r²SCAN+rVV10 run on TaPtTe3 (C2/m) finished: mean atomic volume = 25.7 Å^3/atom
r²SCAN+rVV10 run on In2CdGeAs4 (P-42m) finished: mean atomic volume = 26.6 Å^3/atom
r2SCAN run on CoKCs2H6 (Fm-3m) finished: mean atomic volume = 16.2 Å^3/atom
r2SCAN run on Ga2SiO3 (P-1) finished: mean atomic volume = 14.6 Å^3/atom
r²SCAN+rVV10 run on Mn3MoAs3 (C2/m) finished: mean atomic volume = 16.2 Å^3/atom
r2SCAN run on V9Cr3Ni4 (P4/mmm) finished: mean atomic volume = 12.7 Å^3/atom
r2SCAN run on Nb3U (R-3m) finished: mean atomic volume = 18.8 Å^3/atom
r2SCAN run on indium antimonate (InSbO4) (I41md), spin-paired calculation finished: mean atomic volume = 12.3 Å^3/atom
r²SCAN+rVV10 run on PdNbS3 (P21/m) finished: mean atomic volume = 18.3 Å^3/atom
r2SCAN run on La4O5 (R-3m) finished: mean atomic volume = 18.7 Å^3/atom
r²SCANh run on BeMgTe2 (I-42d) finished: mean atomic volume = 27.7 Å^3/atom
r2SCAN run on HfCa4As4 (P-1) finished: mean atomic volume = 26.0 Å^3/atom
r²SCAN+rVV10 run on MgAlSb (P3) finished: mean atomic volume = 24.5 Å^3/atom
r²SCAN+U run on VCuO3 (Im-3) finished: mean atomic volume = 9.5 Å^3/atom
r²SCAN+U run on Co4Na5O9 (C2/m) finished: mean atomic volume = 9.6 Å^3/atom
r2SCAN run on NiNa2H6 (Fm-3m) finished: mean atomic volume = 9.6 Å^3/atom